DFT results

a free-standing (0001) film of 3 cation layers cut from wurtzite (P63mc) AlN, 2×2 cell, with 3 × (OH⁻ added on the positive face and H⁺ added on the negative face) per 33 Å² cell / r2SCAN on r2SCAN+rVV10 geometries (remark: not checked against measurements; rough, as the bare film leaves this phase) / adsorption energy ΔE_ads of H2O on the bare slab, normalized per pair of surface charges added (negative if stabilizing): -2.845 eV
a free-standing (011) film of 8 cation layers cut from polar orthorhombic (Pca21) ZrO2, polar axis c, with 1 × (O replaced by 2 F) on each face per 38 Å² cell, faces named by its polarization as cut / PBEsol on r2SCAN+rVV10 geometries (remark: not checked against measurements; the film left that phase as it relaxed, and what it became depends on the search; rough, as the bare film leaves this phase) / reaction energy relative to the bare film per O replaced by 2 F, consuming HF and releasing H2O (negative if favorable): -1.924 eV
a free-standing (100) film of 8 cation layers cut from tetragonal (P42/nmc) Hf0.5Zr0.5O2, indexed on a 3.6 × 3.6 × 5.2 Å cell, Hf and Zr in alternate planes, with 5 H2O taken up on each face per 37 Å² cell / PBEsol on r2SCAN+rVV10 geometries (remark: the same calculation in r2SCAN+rVV10 missed its lab check; rough, as the bare film leaves this phase) / reaction energy per H2O taken up by the bare film (negative if exothermic): -0.973 eV
a free-standing (001) film of 6 cation layers cut from polar orthorhombic (Pca21) HfO2, polar axis c, with 2 H2O taken up on each face and 1 × (H⁺ taken off on the positive face and H⁺ added on the negative face) per 26 Å² cell / HSE06 on r2SCAN+rVV10 geometries (remark: not checked against measurements; rough, as the bare film leaves this phase) / total adsorption energy E_ads of H2O per cell, referenced to the clean film (negative = exothermic): -4.831 eV